According to GGA-PBEsol, ScCo₂AlGa (space group Cmmm) (1 + 1 superlattice) has a calculated band gap of 0.00 eV.